First-principles data

Crystal, Symmetry, System, Method, Calculated energy band gap [eV], measured
GdYPt2Bi2, R3m, -, PBEsol, 0.00, -
Pb2HfTiO6, P4mm, -, HSE06, 3.74, -
GeMo2SnTe6, R3, -, r2SCAN, 0.00, -
HfGeO4, Cmmm, +3.6% shear deformation between [001] and [100], HSEsol, 3.18, -
diamond cubic Si, -, -, PBEsol0, 1.90, band gap = 1.1 eV (bulk)
PbGeO2, Cm, P = 2 GPa, HSE06@PBE, 2.15, -
PbZnTe2, P3m1, -, HSE06@PBE, 0.81, -
MgCdSiGeO6, R3, -, PBEsol, 2.67, -
Na2Si2Se5, Cmcm, "(100) biaxial strain, ε = -2.25%", HSE06@PBE, 3.36, -
InAlN2, P3m1, -, HSE03, 1.97, "Al0.5In0.5N (alloy, wurtzite, P63mc): optical gap = 2.56 eV (film, sputtered on sapphire, degenerate n-type 10^20-10^21 cm-3, Burstein-Moss shifted)"
AsSbSeTe2, -, sheet, PBEsol, 0.63, -
AgCu2Au, P3m1, "(10-10) biaxial strain, ε = -2.4%", PBEsol, 0.00, -